Simulation summary

HSE06 on r2SCAN geometries run on amorphous Ga-Zn-O with Ga:Zn = 2:1, H atom (neighbours Zn at 1.65 Å (which has 3 O), Ga at 1.69 Å (4 O); nearest O at 2.44 and 2.52 Å) at interstitial H (charge -1; as H on metal; nearest metals Zn at 1.7 Å, Ga at 1.7 Å, Ga at 2.8 Å, Ga at 3.0 Å and Ga at 3.4 Å) (remark: such values missed their lab check, which had only other elements; a learned potential made the glass; usually not the lowest form at this charge) finished: electric quadrupole coupling constant C_Q of the ²H nucleus = 0.064 MHz, η (EFG) = 0.49